According to AM05, a neutral P vacancy (V_{P}) in Cs2GeP2 (Ibam) (30-atom simulation cell) (remark: doubtful) has a calculated widest band gap in the vicinity of the Fermi level of 0.481 eV.
At the PBEsol level, MgTe(100) (P4_2/mnm) (t_film = 11.6 Å) shows a conduction band minimum below the vacuum level of 3.59 eV.
According to HISS, Al2ZnPdAg8 (P4mm) (middle dopant pair) (remark: doubtful: it includes the strain energy of another functional's geometry) has a pairwise interaction energy ΔE_int (positive = repulsive) of -0.200 eV.
At the MACE-MPA-0 (machine-learned potential) level, Ni4PtFe3 (Cmmm) shows a ΔEf of -0.09 eV/atom.
At the SOGGA level, a neutral Ir vacancy (V_{Ir}) (site 2 of 2) in Ir3Mn (I4/mmm) (32-atom simulation cell, Mn-rich chemical potentials) (remark: doubtful: it includes the strain energy of another functional's geometry) shows an energy of formation of 2.77 eV.
According to r2SCAN+D3(BJ)-ATM, Bi incorporated on the Ge sublattice (Bi_{Ge}) in HfSr3Ge2O9 (P-3m1) (1 of 6 replaced) has a total spin magnetic moment of the cell of 0.927 μ_B and a largest atomic spin magnetic moment of 0.158 μ_B.
At the OFR2 level, Ti2Zr2Hf3N7 (C2/m) shows an average DOS within approximately ±0.4 eV of the Fermi level of 0.397 states/eV per atom.
According to HSEsol, Ta incorporated on the Zn sublattice (Ta_{Zn}) in SnZnSb2 (I-42d) (1 of 8 replaced) has a calculated HOMO-LUMO energy gap ΔEHL of 0.000 eV and a largest atomic spin magnetic moment of 0.643 μ_B.
At the HSE12 level, a (11-20) film of BaMgAu2 (about 14 Å thick (on the ordered crystal's own axes), with Cu for the outermost Au) shows a calculated bandgap energy of 0.00 eV.
According to optB86b-vdW, a neutral Ta vacancy (V_{Ta}) in TaLaN2O (Pmc2_1) (40-atom cell, chemical potentials of the pure elements) (remark: doubtful: it includes the strain energy of another functional's geometry) has an energy of formation of 12.84 eV.
At the PBEsol level, Rb2Na2Pb4SbAs3 (Cm) shows a S-wave velocity of the polycrystalline material of 1.418 km s⁻¹ and an elastic Debye temperature θD of 147.6 K.
According to OFR2, C substituting for N in Zr3AlN2 (P63/mmc) (1 in 12) (remark: doubtful: it includes the strain energy of another functional's geometry) has a substitution energy of 1.78 eV.
According to MS-B86bl, Hf4C3(11-20) (R-3m) (t_film = 8.2 Å) has an average DOS within approximately ±0.2 eV of the Fermi level of 0.457 states/eV per atom.
According to HSE06, a neutral As vacancy (V_{As}) (site 4 of 6) in Al6GaAs6Sb (Cm) (42-atom cell, chemical potentials of the pure elements) (remark: doubtful: it includes the strain energy of another functional's geometry) has an energy of formation of 4.06 eV.
According to r²SCAN, Ba incorporated on the Cs sublattice (Ba_{Cs}) in PdCs2F4 (P4/mmm) (1 of 8 replaced) has a substitution energy of -2.30 eV.
According to r²SCAN, the (0001) surface of Ti3Mo2 (R-3m) (18.3 Å film) has an average distance from each atom to its closest neighbor of 2.621 Å, a slab thickness between the outermost nuclei of 17.09 Å and a separation of the closest pair of atoms of 2.529 Å.
According to LDA, Ca4S3(10-11) (R-3m) (t_film = 10.2 Å) has an average DOS within approximately ±0.2 eV of the Fermi level of 0.381 states/eV per atom.
According to HSE06, Cd6K3Rb3As4P2 (C2/m) has a ΔEf of -0.44 eV/atom.
According to PBEsol, In4Ca2SrO9 (R32) has a ΔEf of -2.11 eV/atom.
According to LDA, SrS3(010) (Aea2) (t_film = 4.0 Å) has a conduction band minimum below the vacuum level of 3.42 eV.
According to LDA, Cr2Nb2Ti3 (C2/m) (remark: doubtful: it includes the strain energy of another functional's geometry) has a ΔEf of 0.09 eV/atom.
At the TASK level, a neutral H vacancy in Ba2OsH6 (Fm-3m) (36-atom cell) shows a total spin magnetic moment of the cell of 0.999 μ_B and a largest atomic spin magnetic moment of 0.279 μ_B.
According to HSE06, InCuAgMg(110) (F-43m) (t_film = 9.2 Å) (remark: doubtful: the cells may differ in a second way, such as a distortion that only some of them made, so their differences needn't come from the stated change) has a vacuum work function of 4.15 eV.
At the PBEsol level, the (10-10) surface of Zr6SiSb2 (P-62m) (19.5 Å film) shows a calculated bandgap energy of 0.00 eV.